First-principles data

Task: estimate the HSE06 (partly with r2SCAN force constants) + T-matrix and Boltzmann transport result for a C atom occupying an O lattice site (CO) in β-gallium oxide (C2/m, no. 12) (3-coordinated O site (2 tetrahedral Ga neighbours), q = -1, spin-polarized with 1 unpaired electron, phonon–free-carrier scattering excluded, N_defect = 1×10²⁰ cm⁻³) (remark: the same calculation in r2SCAN missed its lab check on dopants that give free carriers; the defect's scattering is probably a little low; leaves out scattering by the defect's spin or reorientation; the longest shear waves are probably too slow).
Answer: mean inverse phonon lifetime at 1 THz from defect-induced force-constant changes alone 0.087 ns⁻¹

Q: What does rev-vdW-DF2 give for C–H bond cleavage in EtCpH* to give (EtCp)* and H* over Ir(100) (EtCpH: 1-ethylcyclopentadiene) (remark: this method missed its lab check)?
A: The energy barrier for the surface reaction from the adsorbed initial state is 0.33 eV and the saddle-point energy with respect to the gaseous reactant is -2.81 eV.

Q: What does r2SCAN+rVV10 give for the etch step (*Si)2(*SiH)SiF + HF(g) + H2O(g) → (*Si)(*SiH)SiF2 + *SiH + H2O(g) (HF breaking the Si-Si back bond, with H2O as the proton's relay; doped with P; P in place of a subsurface Si, two bonds from the site) on Si(100)-(2×1):H with one H per dimer atom (periodic slab with a lateral area of 1.18 nm²) (remark: this method missed its lab check on barriers; a state is metallic, and so sensitive to the k-mesh; for very heavy doping, and the dopant's effect is uncertain by about 0.1 eV)?
A: The activation energy from the adsorbed state is 1.18 eV and the ETS (relative to separated reactants) is 0.24 eV.

Task: estimate the HSE06 on r2SCAN geometries result for a Ga atom (bonded to 4 O; 3.10 Å from the defect) at an O vacancy holding one H (charge +1; as H on metal; the missing O was bonded to 3 Ga; nearest metals Ga at 1.8 Å, Ga at 2.1 Å, Ga at 2.9 Å, Ga at 3.1 Å and Ga at 3.7 Å) in a-Ga-Zn-O (cation ratio Ga:Zn = 5:1) (remark: such values missed their lab check; a learned potential made the glass; includes a lasting rearrangement of the glass).
Answer: ⁷¹Ga quadrupolar coupling constant C_Q 14.9 MHz

Task: estimate the BEEF-vdW on rescaled rev-vdW-DF2 geometries result for one Ir solute atom at a substitutional site 2.0 Å under the FM Ni(111) surface (remark: the same calculation in rev-vdW-DF2 missed its lab check on pure metals).
Answer: E_sub (Ir from Ir(s), Ni to FM Ni(s)) 0.15 eV and E_segr from a like site at 4.0 Å depth to this site (negative if exothermic) 0.05 eV

Q: What does r²SCAN give for H in an interstitial position (H_i) in c-boron arsenide (charge 0, C3v symmetry, local vibrational mode: the 4th highest of 4, a bend or wag of H across its bond to B, 2-fold degenerate, in a phonon gap) (remark: its lab check passed, but had no case like this)?
A: The change in harmonic wavenumber upon deuteration at the defect's H site is -136.7 cm^-1 and the harmonic isotopic frequency ratio ω_H/ωD (D substituted for the H atom of the defect) is 1.304.

Task: estimate the DD-PBE0 on HSE06 geometries result for a Sc atom occupying a Ti lattice site (ScTi) in anatase titanium dioxide (I4_1/amd, no. 141) (charge 0, spin 1/2, about C2v symmetry, nucleus: Sc with 6 O at 2.03 to 2.24 Å, part of the defect, 2.24 Å from the atom with the most spin) (remark: not checked against measurements; a lower, rearranged state exists).
Answer: e²qQ/h of ⁴⁵Sc -12.6 MHz

Q: What does r2SCAN with half a core hole give for an O atom (neighbours Ga at 1.89 Å (which has 4 O), Ga at 1.95 Å (5 O), In at 2.31 Å (6 O), In at 2.57 Å (6 O)) in a-In-Ga-O (cation ratio In:Ga = 1:5) (defect-free quenched configuration #7, spectral broadening 1 eV, measured ZnO peak used as the energy calibration standard) (remark: not checked against measurements; a learned potential made the glass)?
A: The cross section at the 1st of 3 maxima in the O K-edge NEXAFS spectrum is 1.15 Mb, the cross section at the 2nd of 3 maxima in the O K-edge NEXAFS is 0.94 Mb and the σ_peak (O K-edge XAS, peak 3 of 3) is 0.46 Mb.

Task: estimate the HSE06 result for interstitial O near the interface of amorphous HfO2 on amorphous In3GaZn2O8 (4.3 Å into the amorphous In3GaZn2O8 from interface 2, bonded to 2 In + 2 Zn at charge +2, bonded to 3 In + 1 Zn at charge -2, Fermi level at the VBM of amorphous In3GaZn2O8, against O2 molecules) (remark: one site in one model; the defect moves or rebonds away from this site; its depth differs with its charge; not checked against measurements).
Answer: formation energy (q = +2) -0.89 eV

Q: What does r2SCAN+rVV10 in VASP give for a single W adatom on Cu(111) with Sb in a quarter of its top layer (remark: not checked against measurements; the adatom is metastable, as it's lower once it enters or rearranges the surface; functionals disagree on its spin; the added element's arrangement is assumed)?
A: The Ea for hopping along the fast-diffusion direction is 0.429 eV.

Task: estimate the HSE06 result for near-interface O vacancy in HfO2/Ge(001) (0.4 Å into the amorphous HfO2 from interface 1, the upper (001) face of Ge against HfO2, total charge 0, reaction: the O vacancy + H2 → 2 H on its cations) (remark: one path at one site in one model; the bonds that change differ from those named; not checked against measurements).
Answer: initial-state energy relative to the isolated neutral site and gas-phase H2 0.15 eV, apparent activation energy relative to the separated neutral site and gas-phase H2 1.63 eV and ΔEFS vs. neutral site + H2(g) -0.28 eV

Q: What does harmonic transition-state theory on RPBE//rev-vdW-DF2 give for the reaction Ni(Cp)* → Ni* + (Cp)* on Ni/Si-terminated NiSi(111) precovered with 10.4 O per nm² (simulation cell of 1.16 nm² in the surface plane) (remark: the surface itself rearranges; the layer rearranges into a lower form than its reference; an adsorbed state may be short-lived; the layer has a lower arrangement that the search missed; the saddle has no imaginary mode on a rigid slab; counts from the reactant's rearranged layer; the top may be too high, as its layer is in a higher form than the reactant's; the search may have missed a lower arrangement of the layer; may include a further rebuilding of the surface)?
A: The decadic logarithm of the forward rate coefficient in s⁻¹ at 200 °C is 9.5, the decadic logarithm of the forward rate coefficient in s⁻¹ at 300 °C is 10.0 and the decadic logarithm of the forward rate coefficient in s⁻¹ at 400 °C is 10.4.

Task: estimate the HSE06-D3(BJ) result for the band of the Al-N stretch of NH2 bonded to Al (mixed with the motion of the slab's own bonds; the lower in wavenumber of 2 such; 5 modes per cell) at the reacting site before the step N-H* + HfCl4 → N-HfCl3* + HCl on AlN(10-10), with one NH2 on each top Al and one H on each top N (0.9 nm² cell).
Answer: ω_harm (intensity-weighted mean) 717 cm^-1

Q: What does TASK give for interstitial O near the interface of amorphous ZrO2 on amorphous Al2O3 (5.3 Å into the amorphous ZrO2 from interface 1, bonded to 3 Zr at charge +2, bonded to 3 Zr at charge -2) (remark: one site in one model; its depth differs with its charge; the same calculation in HSE06 missed its lab check)?
A: The effective correlation energy U (negative for negative-U behavior), charge state 0 is 1.09 eV.

Task: estimate the PW6B95-D3(BJ)//ωB97X-D3(BJ) result for the reactant complex of the gas-phase insertion Nb(CH3)3Cl2 + SiF2 → Nb(SiF2CH3)(CH3)2Cl2 (singlet) (remark: not checked against measurements).
Answer: enthalpy minus the summed enthalpies of the isolated reactants, all at 298 K -23.6 kJ mol⁻¹

Q: What does HSE06 give for an N vacancy close to the SiO2/Al0.25Ga0.75N interface for the two polar orientations of Al0.25Ga0.75N (5.9 Å into the Al0.25Ga0.75N from interface 2, the N face, (000-1), of Al0.25Ga0.75N against SiO2, at a site bonded to 2 Al + 2 Ga, Fermi level at the VBM of Al0.25Ga0.75N, against N2 molecules) (remark: one site in one model; not checked against measurements)?
A: The formation energy (q = +1) is 1.65 eV, the formation energy (q = 0) is 4.93 eV and the formation energy (q = -1) is 8.37 eV.

Task: estimate the RPBE on r2SCAN geometries result for the recoil ejection of As from the surface of clean In0.5Ga0.5As(110) surface (kick along the outward normal to As, 2 As-Ga and 1 As-In bonds to the surface, 0.18 Å below the highest atom, 1.46 nm² cell at 0 K) (remark: not checked against measurements).
Answer: energy cost of removing a neutral arsenic atom with all atomic positions fixed 4.75 eV

Task: estimate the LDA result for the perovskite polymorph of PbTiO3 ((111) thin film under +2% biaxial strain, SG Cm, pseudocubic a ≤ b ≤ c) (remark: the same calculation in r2SCAN+rVV10 missed its lab check; the cell is polar, so this may be a frozen ferroelectric's response; r2SCAN+rVV10 missed a lab check of how strain shifts anatase's soft mode).
Answer: ω_soft (E ∥ a) 50 cm^-1, frequency of the soft mode polarized along b 50 cm^-1, soft-mode frequency along the c axis 73 cm^-1, fractional soft-mode contribution to ε_ion along a 0.63, soft-mode fraction of the ionic dielectric tensor component ε_ion,bb 0.63 and fraction of the c-axis ionic permittivity due to the soft mode 0.57

Task: estimate the ωB97X-D3(BJ) result for the gas-phase ligand exchange CoCl2 + SiH2Cl2 → CoHCl + SiHCl3.
Answer: ΔS‡ at 298 K and 1 bar, quartet path, relative to separated reactants -154.2 J/(mol K) and ΔZPE‡, quartet, vs. separated reactants 2.5 kJ mol⁻¹

Q: What does PBEsol + Kubo-Greenwood give for amorphous Cr3Si (a-Cr3Si) (liquid-quenched, ferromagnetic initialisation, clamped nuclei) (remark: this method missed its lab check on glasses; from only one cell; a learned potential made the glass)?
A: The residual resistivity for spin along the initial magnetization, that channel alone is 290 μΩ-cm and the residual resistivity of one spin channel alone, spin antiparallel to the starting moments is 280 μΩ-cm.

Q: What does HSE06 on r2SCAN+rVV10 geometries give for polar orthorhombic (Pca21) ZrO2 with V on 3.12% of the cation sites and N on 1.56% of the anion sites (stress-free, one quasi-random Zr31VO63N cell, lowest unconstrained path found for polarization reversal in 32 formula units)?
A: The computed band gap (at the transition state) is 3.99 eV.

Q: What does HISS give for a Ge vacancy (VGe) in alpha-quartz germanium dioxide (P3_121, no. 152) (spin-polarized, total moment 0 μB at charge state -2 and 1 μB at charge state -3, not the lowest-energy structure but a metastable one at charge state -2) (remark: a lower electronic state was found; one charge is never the lowest (negative U); an unsure charge correction; one vibration describes it poorly; such values missed their lab check)?
A: The HR factor, q = -2, starting at the q = -3 geometry is 100, the effective phonon energy at charge -2, -2/-3 configuration coordinate is 54 meV and the effective phonon energy at charge -3, -2/-3 configuration coordinate is 21 meV.

Q: What does transition-state theory on rev-vdW-DF2//r2SCAN+rVV10 give for the ligand transfer F* + SiHCl(CH3)2 → Cl* + SiHF(CH3)2, which hands Cl to a top Pb atom (originally bonded to 7 F) on β-phase PbF2(111) (lateral cell area of 1.35 nm²) (remark: r2SCAN+rVV10 missed its lab check on barriers)?
A: The base-10 logarithm of the forward rate per unoccupied site in s⁻¹, from the gas at 1 Torr, 150 °C is -2.0, the base-10 logarithm of the forward rate per unoccupied site in s⁻¹, from the gas at 1 Torr, 250 °C is -1.6, the base-10 logarithm of the forward rate per unoccupied site in s⁻¹, from the gas at 1 Torr, 350 °C is -1.3, the lg(k/s⁻¹) at 150 °C, reactant already adsorbed is 6.1, the lg(k/s⁻¹) at 250 °C, reactant already adsorbed is 7.2 and the lg(k/s⁻¹) at 350 °C, reactant already adsorbed is 7.9.

Q: What does PBEsol give for the band of the symmetric Si-C stretch of CH3 bonded to Ru and Si (one mode per cell) at the reacting site before the step Cl* + SiMe3* → SiMe3Cl (earlier: SiMe3Cl dissociates at its bond to Cl) on adsorbate-free Ru(0001) (lateral cell size 1.0 nm²)?
A: The mean bond distance of the stretching bonds is 1.927 Å.